First-principles data

amorphous In-Zn mixed oxide with a molar In-to-Zn ratio of 1:2, In atom (bonded to 4 O and 1 H; to 5 O without the defect; 1.84 Å from the defect) at an O vacancy with one H 2.6 Å away (charge -1; as H on metal; the missing O was bonded to 2 In and 1 Zn; the metals nearest to the vacant site are Zn at 1.7 Å, In at 1.7 Å, In at 1.9 Å, In at 3.2 Å and Zn at 3.7 Å)
functional: HSE06 on r2SCAN geometries
remark: such values missed their lab check, which had only other elements; a learned potential made the glass; metals trap two of the electrons, and in HSE06 such forms are almost never as stable as charge +1
¹¹⁵In C_Q: -198 MHz

substrate-free HfO2 film with a thickness of 6 cation layers, cut parallel to the (100) plane of the polar Pca21 crystal, c as polar axis, both surfaces N-substituted, each with 1 × 2 N replacing 1 × 3 O per 25 Å²
functional: PBEsol on r2SCAN+rVV10 geometries
remark: not checked against measurements; the bare film is only metastable
oxygen-to-nitrogen exchange reaction energy of the bare film with NH3, evolving H2O, per 3 O replaced by 2 N (negative when favoured): 4.798 eV

Zn-for-Ti substitution at the (131) twin boundary of C54-TiSi2, 1.37 at./nm² of solute, a < b < c
functional: PBEsol
remark: not checked against measurements
minimum E_seg with respect to an equivalent bulk TiSi2 site (negative if bound): -0.67 eV

gaseous BMe2(dmae), name: (2-dimethylaminoethoxy)dimethylborane
functional: binary-encounter-Bethe (BEB) theory on G0W0 levels//ωB97X-D3(BJ)
remark: not checked against measurements
σ_ion (total, electron impact, 70 eV): 24.1 Å²
σ_ion (total, electron impact, 100 eV): 23.6 Å²
σ_ion (total, electron impact, 200 eV): 18.8 Å²
σ_ion (total, electron impact, 500 eV): 11.0 Å²
σ_ion (total, electron impact, 1000 eV): 6.69 Å²

γ-InSe:P (R3m) with 3.12% of Se replaced by P (5.3 × 10^20 cm^-3), bulk layered crystal, periodic neutral dopants, site beside 3 In (lower half of its layer, along z), undoped r2SCAN+rVV10 lattice, site symmetry 3m, no SOC
functional: HSE06 on r2SCAN+rVV10 geometries
remark: not checked against measurements; another form is close in energy, and other methods may prefer it
number of valence-band holes per acceptor: 1

unpassivated RuAl(110) surface, etch step CH3Cl(g) → CH3 (on 1 Al and 2 Ru) + Cl (on 2 Ru) (CH3Cl breaking its C-Cl bond), simulation cell with a 1.00 nm² cross-section parallel to the surface
functional: r2SCAN+rVV10
remark: not checked against measurements; r2SCAN+rVV10's magnetism here may be an artefact
binding energy of the reactant on the surface before reaction (negative if bound): -0.79 eV

Cu(P(CH3)3)(acac) adsorbed on Al-terminated θ-CuAl2(001) precovered with 21.9 Cu per nm², 1.83 nm² cell, acac: acetylacetonate
functional: rev-vdW-DF2
remark: the surface itself rearranges; a bond is so stretched that an adsorbate may be little more than its pieces; the layer rearranges into a lower form than its reference; an adsorbed state may be short-lived; it may split as it lands; the layer is metastable
shortest bond between an Cu atom of the adsorbate and an Cu atom of the surface: 2.41 Å
minimum bond length from adsorbed-species oxygen to surface copper: 2.05 Å
minimum bond length from adsorbed-species carbon to surface copper: 2.17 Å
longest C-C bond length in the adsorbate: 1.51 Å
max. C-O bond length (adsorbate): 1.28 Å
intramolecular Cu–P bond length of the adsorbed species: 2.24 Å

Sb on Hf's site in amorphous Hf41Si11N48, mean over sites
functional: PBEsol on r2SCAN geometries
remark: not checked against measurements; a learned potential made the glass; sites were chosen for an easy hop of the host's atom
energy barrier for hopping into an adjacent Hf vacancy: 0.97 eV

the gas-phase ligand exchange Al(CH3)2Cl + TiCl4 → Al(CH3)Cl2 + Ti(CH3)Cl3
functional: transition-state theory with Eckart tunneling on r2SCAN-D4//ωB97X-D3(BJ)
remark: not checked against measurements; part of the path wasn't followed, so the barrier may be higher; overstated, as the saddle lies below the reactants
log10 of the bimolecular rate constant in cm³/(molecule·s) at 100 °C (high-pressure limit): -16.1
log10 of the bimolecular rate constant in cm³/(molecule·s) at 200 °C (high-pressure limit): -15.8
log10 of the bimolecular rate constant in cm³/(molecule·s) at 300 °C (high-pressure limit): -15.6
log10 of the bimolecular rate constant in cm³/(molecule·s) at 400 °C (high-pressure limit): -15.4

gas-phase ion-pair formation e⁻ + Hf(OMe)3(OSiMe3) → Hf(OMe)3⁺ + OSiMe3⁻ + e⁻
functional: r2SCAN-D4//ωB97X-D3(BJ)
remark: not checked against measurements
thermodynamic threshold (T = 0 K): 8.96 eV

isolated Zn adatom on the clean p(2×2) buckled-dimer Ge(100) surface
functional: transition-state theory on r2SCAN+rVV10
remark: this method missed its lab check on barriers; a lower route may have been missed
hopping rate per path in the second easiest direction at 25 °C: 0.55 s⁻¹
hopping rate per path in the second easiest direction at 100 °C: 290 s⁻¹
hopping rate per path in the second easiest direction at 250 °C: 360000 s⁻¹
hopping rate per path in the second easiest direction at 400 °C: 1.9e+07 s⁻¹

H interstitial near SiO2 on both polar faces of Al0.25Ga0.75N, 0.0 Å into the amorphous SiO2 from interface 2, the N face, (000-1), of Al0.25Ga0.75N against SiO2, bonded to 1 O at charge +1, bonded to 1 N at charge -1
functional: TASK
remark: one site in one model; a metastable level in HSE06; the H stays a proton, with its electrons on the stack's own atoms; its depth differs with its charge; the same calculation in HSE06 missed its lab check
thermodynamic charge-state transition energy (+1/0) from the valence band top of Al0.25Ga0.75N: 2.68 eV

wurtzite AlN [P63mc], B on Al's site next to B on Al's site, charge +1, spin 1/2, about C1 symmetry, nucleus: Al with 4 N at 1.88 to 1.93 Å, 4.29 Å from the atom with the most spin
functional: HSE06
²⁷Al CQ: 2.21 MHz
quadrupole asymmetry parameter: 0.68
N↑ − N↓ in the atom's Voronoi cell: 0.011 electrons
atomic s spin population ρs (PAW sphere): 0.002 electrons
integrated p spin density inside the atomic PAW sphere: 0.006 electrons
d contribution to the site's PAW-sphere spin magnetisation: 0.002 electrons

decomposition of adsorbed WCl to W and Cl adatoms on Si-terminated tetragonal-phase WSi2(112) already carrying 4.8 I adatoms per square nanometer, 1.24 nm² of surface per periodic cell
functional: harmonic transition-state theory on r2SCAN+rVV10//rev-vdW-DF2
remark: the same calculation in rev-vdW-DF2 missed its lab check on clean surfaces' barriers; the surface itself rearranges; the layer rearranges into a higher form than its reference, and a lower one may exist; the saddle has no imaginary mode on a rigid slab
log10(k_rev/s⁻¹) at 300 °C, per site at unit coverages: 9.3

an α-In2Se3-type monolayer of Ga2SeTe2 (Se-Ga-Te-Ga-Te from the bottom), the polar form is the one with its fourfold metal below, in a form with sixfold metals and the middle anion centred (AbCaB), on its own relaxed lattice
functional: r2SCAN+rVV10
remark: not checked against measurements; rough, as the gap is nearly or fully closed; the gap closes away from the polar form, so it's sensitive to the k-mesh; the polar form is unstable
relative energy with respect to the polar structure: 227.18 meV per 5-atom cell

LiIr3 [Imm2], monocrystalline with (111) top facet, current flow in the plane of that facet and normal to [10-1], zero surface specularity
functional: r2SCAN + a Boltzmann size-effect model
remark: not checked against measurements; its bulk resistivity comes from a calculation that missed its lab check
resistivity of a 5 nm wide square wire at 295 K: 42.9 μΩ-cm
resistivity of a 10 nm wide square wire at 295 K: 32.4 μΩ-cm
resistivity of a 20 nm wide square wire at 295 K: 27.1 μΩ-cm

ScF3(100) at its fivefold site, ligand transfer F* + Si(CH3)3(NMe2) → NMe2* + SiF(CH3)3, which hands NMe2 to a top Sc atom (originally bonded to 5 F), 1.62 nm² cell
functional: HSE06-D3(BJ)//r2SCAN+rVV10
remark: r2SCAN+rVV10 missed its lab check on barriers; the product has a lower form
maximum energy climb along the path through desorption, from any state to a later one: 2.46 eV

Mg_Ga near the Al2O3/GaN(0001) interface, 3.5 Å into the GaN from its (0001) gallium-face interface with Al2O3 (interface 1)
functional: HSE06
remark: one site in one model; a metastable level; this method missed its lab check
thermodynamic charge-state transition energy (0/-1) from the valence band top of GaN: 0.32 eV

BP (F-43m) with Be on 3.12% of the B sites (1.3×10²¹ cm⁻³), periodic array of neutral dopants, at the undoped r2SCAN lattice, no spin-orbit coupling
functional: HSE06 on r2SCAN geometries
remark: not checked against measurements
number of valence-band holes per acceptor: 1
theoretical bandgap of the undoped material: 1.961 eV

gas-phase dissociation SeMe(tBu)⁺ → Se(tBu) + CH3⁺
functional: ωB97M-V//ωB97X-D3(BJ)
remark: not checked against measurements
dissociation energy at 0 K: 4.46 eV

diamond cubic Si [Fd-3m], complex formed by Zn on a lattice site and Zn on a lattice site (Zn_{Si}–Zn_{Si}), most stable configuration of each charge state
functional: r2SCAN
(-/2-) level relative to the valence band maximum: 0.45 eV
pressure coefficient of ε(-1/-2) − EV: 2 meV/GPa
shift per unit pressure of the (-1/-2) trap depth measured from the conduction band edge, EC − ET: -20 meV/GPa

sphalerite (ZnS), H interstitial defect (H_{i}), charge -1, C2v symmetry, local vibrational mode: the 2nd highest of 3
functional: HSE06 at r2SCAN's lattice
harmonic wavenumber for a supercell of 64 lattice sites with single-k-point sampling: 1068 cm^-1

β-Si3N4(0001) with 6.0 NH2 and 6.0 NH per nm², C atom (in a molecule with no bond to the surface; bonded to H and 2 C) of intact adsorbed 2,2,6,6-tetramethyl-3,5-heptanedione (enol), coverage 0.67 per nm²
functional: PBEsol ΔSCF on r2SCAN+rVV10 geometries
remark: its lab check passed, but had no case like this
BE(C 1s) relative to E_vac of the surface prior to adsorption (single-line experimental calibration): 289.15 eV

substitutional Y on the Ti site at the (101)-oriented head-to-tail 90° domain wall of tetragonal PbTiO3, q = -1, defect site (0.5, 0.5, 0.5) in the nonpolar parent cell, 89 Å² of wall per defect
functional: r2SCAN on r2SCAN+rVV10 geometries
remark: not checked against measurements; the periodic cell distorts the wall's potential step; uncorrected for its images' field, which can attract the wall; a lower bound
overall energy barrier for the domain wall to pass the defect, easier direction: 0.180 eV
overall energy barrier for the domain wall to pass the defect, harder direction: 0.181 eV

excess W atom in non-crystalline Si2N2O, EF = (E_VBM + E_CBM)/2
functional: r2SCAN
remark: not checked against measurements; a learned potential made the glass; no lower charge was tried; the guest binds to a flaw of the glass in some cells
stable charge state q: 0.00 e

gaseous Al(vinyl)2, name: divinylaluminium
functional: binary-encounter-Bethe (BEB) theory on G0W0 levels//ωB97X-D3(BJ)
remark: not checked against measurements
σ_ion (total, electron impact, 50 eV): 14.0 Å²
σ_ion (total, electron impact, 70 eV): 14.3 Å²
σ_ion (total, electron impact, 100 eV): 13.5 Å²
σ_ion (total, electron impact, 200 eV): 10.2 Å²
σ_ion (total, electron impact, 500 eV): 5.82 Å²
σ_ion (total, electron impact, 1000 eV): 3.48 Å²

bare Pd(111) surface, Si atom (in H6NSi3; bonded to 2 H and N, and to 3 Pd of the surface; one of 3 alike) of reacted trisilylamine (split into H6NSi3 (on Pd) and 3 × H (on Pd)), adsorbate coverage of 0.95 per nm²
functional: PBEsol ΔSCF on r2SCAN+rVV10 geometries
remark: its lab check passed, but had no case like this; other products may be lower
BE(Si 2p3/2) relative to the Fermi edge with single-line experimental calibration: 100.19 eV

adsorbed CH3C(CH)NC(CH2)NC(CH2)CH2 on the Al/Cu-terminated (001) facet of the η2 phase of CuAl (lattice parameters a > c > b)
functional: rev-vdW-DF2
total net Bader charge summed over the adsorbate atoms: -2.57 e
adsorption-induced work function change at a coverage of one adsorbate per 1.48 nm²: -0.31 eV
upper end of the adsorbate's harmonic vibrational spectrum: 3164 cm^-1

polar Pca2₁ Hf0.5Zr0.5O2 with cation-site fractions of 12.5% Y and 6.25% W, at zero stress, one Hf13Zr13Y4W2O64 SQS realization, spatially uniform switching, roles of polar and spacer layers exchanged
functional: r2SCAN+rVV10
remark: this method missed its lab check; real films switch at far lower fields
intrinsic coercive field for forward switching, from the steepest slope of the energy path: 11.7 MV/cm
Ec (intrinsic, max. path slope, backward): 6.7 MV/cm

amorphous InGaZnO_x (In/Ga/Zn molar ratio 1/3/2), O atom (bonded to 2 Ga and 1 Zn; 3.08 Å from the defect) at an O vacancy holding two H (charge +2; as one H on metal and a hydroxyl; the missing O was bonded to 2 Ga and 2 Zn; nearest metals Zn at 1.5 Å, Ga at 1.9 Å, Zn at 2.2 Å, Ga at 2.3 Å and Ga at 3.3 Å)
functional: r2SCAN
remark: not checked against measurements; a learned potential made the glass; without the cell's charged background, about 0.2 eV higher per unit of positive charge; with the core hole its sign may differ
initial-state ΔBE(O 1s) vs. the O mean in the defect-free film: 0.18 eV
O 1s binding energy shift in the initial-state approximation, relative to the same atom without the defect: -0.06 eV

the reaction Si3H8* → SiH3SiHSiH3* + H* on Sc/Si-terminated ScSi(010) (axes c < a < b)
functional: RPBE//rev-vdW-DF2
remark: it probably has a faster way to split
barrier height from the adsorbed reactant to the transition state: 0.16 eV
energy of the activated complex relative to the reactant in the gas phase: -0.79 eV

first transition state for Sn–O bond cleavage in Sn(OH)2F-OSn(OH)3 (SnO2 cluster model) by HCl in water, 3 further explicit waters, etchant at 1 mol/L, its parts already together, a path on which the metal first binds the new group; at this point: Sn-Cl forms
functional: B3LYP-D4/C-PCM
tin–oxygen separation along the bond to the leaving group: 2.133 Å
magnitude of the imaginary frequency ν‡: 86 cm^-1
forming Sn–Cl bond distance: 3.237 Å
angle θ between the incipient bond and the bond to the leaving group (LG): 71 degrees